Compound  Space group  Method  Debye temperature from elastic constants [K]
In3PAsSb  Cm  PET-OMat-S (machine-learned potential)  230.1
Cd5ZnS5Se  P3m1  PBE  221.8
Al3P2As  I-4m2  r2SCAN  500.4
InGaAlP3  Cm  PET-OMAD-S+D3(BJ) (machine-learned potential)  366.4